## w-AlN, substitutional Zn on the Al site paired with substitutional Zn on the Al site, charge -1, spin 1/2, about Cs symmetry, nucleus: Zn with 4 N at 1.99 to 2.04 Å, part of the defect, 2.03 Å from the atom with the most spin
r2SCAN on HSE06 geometries results
quadrupole coupling constant of ⁶⁷Zn: 20.1 MHz
net unpaired spin inside the atomic Voronoi polyhedron: 0.041 electrons

## As vacancy near the interface of pseudomorphic Al0.25Ga0.75As on GaAs(001), 6.4 Å into the GaAs from interface 1, at a site bonded to 4 Ga, Fermi level at the VBM of GaAs, against grey As
HISS results
remark: one site in one model; the defect moves or rebonds away from this site; not converged with the cell's size; not checked against measurements
formation energy (q = -2): 6.52 eV
formation energy (q = -3): 7.33 eV

## gaseous In(NMe3)⁻, triplet, in loosely held pieces, anion of: (trimethylamine)indium
B2GP-PLYP-D3(BJ)//ωB97X-D3(BJ) results
remark: the singlet is spin-contaminated, so the true gap is probably about twice this; another form is lower in this method
E(singlet) − E(triplet): 0.14 eV

## c-Si, substitutional Ga paired with the Mn interstitial, charge 0, spin 2, about Cs symmetry, nucleus: Ga with 4 Si at 2.34 to 2.47 Å and 1 Mn at 2.49 Å, part of the defect, 2.49 Å from the atom with the most spin
hybrid DFT (HSE06) results
remark: the isotropic part lacks core polarization
Fermi contact term for ⁶⁹Ga: -20.4 MHz
⁶⁹Ga anisotropic hyperfine parameter b (A∥ = a + 2b): -2.97 MHz

## vacant O site in low-density amorphous InGaZnO4 (mass density 5.53 g/cm³), simulation cell of 168 atoms, sample ID 1
HISS + transition-state theory with r2SCAN prefactors results
remark: a learned potential made the glass; not checked against measurements
log10 of the diffusion pre-exponential factor D_0 in cm²/s, charge state +2, 100 to 400 °C: -1.0

## gallium zinc oxide (amorphous, 1 Ga per 1 Zn), O atom (bonded to 1 Ga and 3 Zn; 1.93 Å from the defect) at an O vacancy (charge +2; the missing O was bonded to 1 Ga and 2 Zn; nearest metals Zn at 1.9 Å, Ga at 2.4 Å, Zn at 2.4 Å, Ga at 2.7 Å and Zn at 2.8 Å)
DFT (r2SCAN) results
remark: such values missed their lab check; a learned potential made the glass
¹⁷O quadrupole coupling C_Q (eQV_zz/h): 2.33 MHz
EFG asymmetry parameter η: 0.43

## reaction Ni(acac)2* + H* → Ni(acac)* + Hacac* on Al/Ni-terminated NiAl(110) precovered with 11.0 H per nm², 1.64 nm² cell, Hacac: acetylacetone (enol), acac: acetylacetonate
rev-vdW-DF2 results
remark: this method missed its lab check on clean surfaces' barriers; a lower path, on which other bonds change too, may exist; only an estimate, as no saddle converged; the clean surface's cell may differ in width; the clean surface's value is doubtful; it binds differently on the clean surface
difference in gas-referenced transition-state energy between the covered and clean surfaces (covered − clean): 0.61 eV

## SnF4(001), reaction Sn(OH)3* + F* → Sn vacancy + SnF(OH)3(g) at a top Sn atom (originally bonded to 6 F), 1.65 nm² cell
ωB97M-V//r2SCAN+rVV10 results
remark: not checked against measurements
desorption energy (E_des) of the etch product: 5.20 eV

## diamond (C), C self-interstitial, net magnetization 0 μB (q = 0), 1 μB (q = -1)
hybrid DFT (HSE06) results
remark: the spin is unsure; may be a broken-symmetry spin state
acceptor ionization energy (0/-): 4.21 eV
(0/-) CTL below the CBM: 1.08 eV

## RhF6* ⟶ RhF5* + F* on a 20.2 nm⁻² Rh-precovered, Si-terminated RhSi(011) surface (MnP type, b < a < c), supercell area of 1.58 nm²
harmonic transition-state theory on optB88-vdW//rev-vdW-DF2 results
remark: the same calculation in rev-vdW-DF2 missed its lab check on clean surfaces' barriers; an adsorbed state may be short-lived; may be too fast, as any rise to the separated fragments isn't counted
log10 of the forward rate coefficient in s⁻¹ at 200 °C: 9.2
log10 of the forward rate coefficient in s⁻¹ at 300 °C: 9.8
log10 of the forward rate coefficient in s⁻¹ at 400 °C: 10.3

## chlorine atom on Ru/Si-terminated RuSi(110) with the CsCl structure, precovered with O at 12.3 per nm², supercell area of 0.97 nm²
rev-vdW-DF2 results
remark: this method missed its lab check on clean surfaces; the surface itself rearranges; the layer rearranges into a higher form than its reference, and a lower one may exist; an adsorbed state may be short-lived; the layer has a lower arrangement that the search missed; the search may have missed a lower arrangement of the layer; may include a further rebuilding of the surface
E_ads (negative if bound): -3.25 eV

## aminated (001)-oriented monoclinic HfO2 with surface densities of 3.8 nm⁻² for bridging NH2 and 3.8 nm⁻² for bridging OH, O atom (in C6O6W; bonded to C, and to 2 Hf of the surface) of reacted W(CO)6 (turned into C6H2NO6W (with NH2 from the slab, on Hf)), adsorbate coverage of 0.95 per nm²
r2SCAN on r2SCAN+rVV10 geometries results
remark: the surface is metastable, as it has a lower form; other products may be lower
initial-state Bader charge of O (no core hole): -1.28 e
net Bader charge of the core-ionized oxygen atom, core-hole charge included: -0.77 e
core-hole-induced increase in the adsorbate's Bader electron count (overestimates CT): 0.30

## Cu(100) (clean surface), Si atom (in Cl3Si; bonded to 3 Cl, and to Cu of the surface) of reacted SiCl4 (split into Cl3Si (on Cu) and Cl (on Cu)), adsorbate coverage of 0.99 per nm²
r2SCAN on r2SCAN+rVV10 geometries results
remark: other products may be lower
initial-state Bader charge of Si (no core hole): 1.93 e
net Bader charge of the core-ionized silicon atom, core-hole charge included: 1.26 e
core-hole-induced increase in the adsorbate's Bader electron count (overestimates CT): 0.95

## gaseous WF5(NHMe), name: pentafluoro(methylamido)tungsten
binary-encounter-Bethe (BEB) theory on G0W0 levels//ωB97X-D3(BJ) results
remark: not checked against measurements
total ionisation cross section σ_ion for 100 eV electrons: 14.9 Å²
total ionisation cross section σ_ion for 200 eV electrons: 13.3 Å²
total ionisation cross section σ_ion for 500 eV electrons: 8.62 Å²
total ionisation cross section σ_ion for 1000 eV electrons: 5.44 Å²

## Mg adatom on Ag(100)
r2SCAN+rVV10 results
minimum adatom–Ag distance at the TS of the lowest-barrier hop: 2.65 angstrom
transition-state height above the clean surface's topmost atom, for the lowest-barrier hop: 2.19 angstrom
QTAIM (Bader) charge at the saddle point of the lowest-barrier hop: 0.81 e
absolute Hirshfeld spin moment of the adatom at the saddle point of the easiest hop: 0.00 μB

## amorphous In-Ga-Zn oxide (In:Ga:Zn = 2:1:2), In atom (bonded to 5 O; 4.00 Å from the defect) at an O vacancy holding one H (charge +1; as H on metal; the missing O was bonded to 1 In, 1 Ga and 1 Zn; nearest metals Ga at 1.7 Å, In at 2.3 Å, Zn at 2.4 Å, In at 3.3 Å and Zn at 3.3 Å)
LAK on r2SCAN geometries results
remark: such values missed their lab check, which had only other elements; a learned potential made the glass
¹¹⁵In quadrupole coupling C_Q (eQV_zz/h): 174 MHz